DFT results

orthorhombic Ir1 Pd5 Sc6 [Cmmm, #65] | DFT (r2SCAN) | Fermi-level DOS including spin-orbit effects 0.59 per eV per atom
monoclinic C3 Lu2 Mo2 [C2/m, #12] | DFT (r2SCAN) | average interband ε₂ between 800 and 2500 nm 27
Mg2Ir5ZnB2 [P4/mbm] | DFT (r2SCAN) | first-neighbor distance r(Ir–B) 2.15 Å | first-neighbor distance r(Ir–Zn) 2.58 Å | first-neighbor distance r(Mg–B) 2.61 Å
monoclinic Al10 O19 Si2 [Pm, #6] | GW (G₀W₀@r2SCAN) | calculated smallest valence-to-conduction band separation at the same k-point 7.56 eV | quasiparticle weight at the valence band maximum 0.81 | Z(CBM) 0.86
tetragonal Lu1 Pt2 Si2 [P4/nmm, #129] | DFT (r2SCAN) (remark: elastically unstable) | density ρ 12.3 g cm⁻³
V3CSb [Cmcm] | DFT (r2SCAN) | Fermi-level density of states 0.61 per eV per atom
VPd6Pt2 [Fmmm] | DFT (r2SCAN) | calculated band gap with SOC 0.00 eV
monoclinic Be2 Cs2 F7 [C2/m, #12] | DFT (r2SCAN) | calculated full band gap of the gapped spin channel 8.27 eV
tetragonal Ge4 La2 Rh3 Zn1 [P-4m2, #115] | DFT (r2SCAN) | color coordinate L* 74 | redness (a*) 2 | yellowness (b*) 5 | chroma (C*ab) 6
monoclinic Dy1 F6 K1 Rb2 [P21/c, #14] | DFT (r2SCAN) (remark: 4f levels left out) | ΔE_hull 0.0 meV atom⁻¹ | density ρ 4.09 g cm⁻³
triclinic C13H9N3O6S2 [P-1, #2] | r2SCAN+rVV10 | energy separation between the two highest valence bands 0.00 eV
Ra4SeS3 [Cmmm] | r2SCAN+rVV10 | first-neighbor distance r(Ra–S) 3.28 Å | first-neighbor distance r(Ra–Se) 3.36 Å